compound	case	theory	remark	Born effective charge Z* of Sc (average) [e]	Born effective charge Z* of Zr (average) [e]	Born effective charge Z* of O (average) [e]
polar o-ZrO2 with 12.5% of the cations replaced by Sc and 3.12% of the O sites left vacant as compensation	(001) film at +2% biaxial strain, one quasi-random Zr28Sc4O62 cell	r2SCAN+rVV10	the polar phase is strongly distorted	3.95	5.31	-2.65